An O atom (neighbours Ga at 1.85 Å (which has 3 O), Ga at 1.90 Å (5 O), Zn at 1.98 Å (5 O); 3.13 Å from the defect) at an O vacancy (charge +1; the missing O was bonded to 1 In, 1 Ga and 2 Zn; nearest metals Ga at 1.8 Å, Zn at 2.1 Å, Zn at 2.5 Å, In at 2.6 Å and Ga at 3.5 Å) in amorphous InGaZnO<sub>4</sub> cooled from the melt at 3 K/ps was studied in HSE06 on r²SCAN geometries (remark: not checked against measurements; a learned potential made the glass; it may ionize in a larger cell; this form is never the stable one in HSE06), where its isotropic ¹⁷O hyperfine constant a<sub>iso</sub> equals -55.3 MHz, its principal ¹⁷O hyperfine coupling constant of smallest magnitude equals -45.0 MHz, its intermediate-magnitude principal value of the ¹⁷O hyperfine tensor equals -45.3 MHz and its ¹⁷O hyperfine tensor eigenvalue of greatest magnitude equals -75.6 MHz.